crystal & symmetry & theory & density of states N(E) averaged over approximately E_F ± 0.2 eV [states/eV per atom] \\
\hline
Ta2Se5 & Cmmm & SCAN+rVV10 & 0.556 \\